DFT results

We ran HSE on Sc3Cu4 (I4/mmm) (-0.8% biaxial strain in the (001) plane) and found that its magnetization M is 0.15 μ_B/atom.
We ran rev-vdW-DF2 on orthorhombic MoW<sub>3</sub>Te<sub>8</sub> (Imm2) (biaxial ε<sub>∥</sub> = -2%, (010) plane) (remark: doubtful) and found that its reciprocal of the direction-averaged inverse hole effective mass is 0.546 m_0.
We ran GGA-PBEsol on trigonal Mg<sub>4</sub>S<sub>2</sub>SeTe (P3m1) (remark: without LO-TO splitting) and found that its highest optical phonon frequency at Γ is 357 1/cm.
When tetragonal BaAl<sub>2</sub>SnO<sub>6</sub> (P4/mmm) (at the lattice parameters of BaTi<sub>2</sub>SnO<sub>6</sub>) is calculated with TASK, the calculated VBM–CBM gap is 0.00 eV.
We ran r²SCAN on MoNbAs3 (C2/m) (-2.4% biaxial strain in the (100) plane) and found that its unit cell dimension a is 13.79 Å, its b-axis length is 3.224 Å, its lattice constant c is 9.807 Å, its ρ<sub>calc</sub> is 7.716 g/cm^3, its mean nearest-neighbor separation is 2.512 Å and its shortest Mo–neighbor distance in the first coordination shell is 2.488 Å.
We ran mBEEF on CdI2-type titanium ditelluride (biaxial ε<sub>∥</sub> = -2%, (11-20) plane) and found that its DOS within ~0.2 eV of E<sub>F</sub> is 0.415 states/eV per atom and its Fermi-surface average of v<sub>F</sub> is 4.357 10⁵ m/s.
We ran GGA-PBEsol on tetragonal CoMgGe (P4/nmm) and found that its calculated VBM–CBM gap is 0.00 eV.
We ran r²SCAN on Pb7S2Se2Te3 (R-3m) and found that its unit cell dimension a is 4.435 Å, its lattice constant c is 75.92 Å, its ρ<sub>calc</sub> is 7.917 g/cm^3 and its mean nearest-neighbor separation is 3.101 Å.
We ran r²SCAN on SrAuO2 (Cmmm) and found that its Debye temperature derived from elastic moduli is 283.1 K.
When cubic hafnium carbide (HfC) (Fm-3m) (at the lattice parameters of TiC) is calculated with optB88-vdW (remark: without LO-TO splitting), the highest optical phonon frequency at Γ is 618 1/cm.
When MgAl2O4 spinel (Fd-3m) (-1.5% biaxial strain in the (110) plane, other dimensions held) is calculated with rigid-ion Morse (force field), the E<sub>strain</sub> is 6.650 meV/atom and the direction-averaged in-plane stress σ<sub>ip</sub> (positive for tension) is -7.805 GPa.
When orthorhombic Ru<sub>2</sub>Ni<sub>4</sub>CoCu (C222) (at the lattice parameters of Ru<sub>2</sub>Ir<sub>4</sub>CoCu) is calculated with GGA-PBEsol (remark: doubtful), the DOS within ~0.2 eV of E<sub>F</sub> is 1.641 states/eV per atom, the spin polarization around the Fermi energy is -13.34 % and the highest spin magnetic moment among all atomic sites is 1.750 Bohr magnetons.